| Compound | Space group | Case | Functional | Quadrupole coupling eQVzz/h of ¹¹⁵In [MHz] | Field-gradient asymmetry η | Net spin on the atom (in its Voronoi cell) [electrons] | Net s spin on the atom (in its PAW sphere) [electrons] | Net p spin on the atom (in its PAW sphere) [electrons] |
|---|---|---|---|---|---|---|---|---|
| InGaZnO4 | P2/m, No. 10 | complex formed by a substitutional aluminum impurity at the zinc site and an indium-site vacancy (AlZn–VIn), Ga and Zn ordered in rows, charge -1, spin 1/2, on the In site with 6 O at a mean 2.19 Å, about Cs symmetry, nucleus: In with 6 O at 2.10 to 2.28 Å, 2.22 Å from the atom with the most spin, mean of 2 alike | HSE06 | 154 | 0.54 | -0.005 | -0.003 | -0.005 |